DFT results

Crystal; Space group; Functional; Result; experimental value
CdBF4; C2/m; r²SCAN; volume 14.2 Å3/atom; -
NaTbSiO₄; Pnma; r²SCAN; static k value 7.8; -
SrBi₂O₆; P3̄1m; HSE; calculated minimum vertical gap between the valence and conduction bands 2.91 eV; -
Y2Ru3Ge5; Ibam; r²SCAN; volume 17.5 Å3/atom; -
NaSc(SO₄)₂; R3; HSE; calculated minimum vertical gap between the valence and conduction bands 6.85 eV; -
Tl₃(OH)₂Cl; Cm; vdW-DF-cx; calculated minimum vertical gap between the valence and conduction bands 1.83 eV; -
cubic K3Bi; Fm-3m; r²SCAN; E_form -0.50 eV per atom; K3Bi (P63/mmc): formation enthalpy = -0.5869 eV/atom
Bi₃GaSe₆; I4₁/amd; HSE; calculated bandgap 0.79 eV; -
ZrGeSi; Cmcm; r²SCAN; ρ(300 K) for 8 nm × 8 nm wire from r2SCAN 42.5 μΩ·cm; -
Na₅AsS₄F₂; Amm2; r²SCAN; E_form -1.56 eV per atom; -
rock-salt NdN; -; r2SCAN+rVV10; E_form -1.66 eV per atom; formation enthalpy = -73 kcal/mol (NaCl type)
Ag₂BaSnTe₄; I4̄2m; r2SCAN+rVV10; E_form -0.62 eV per atom; -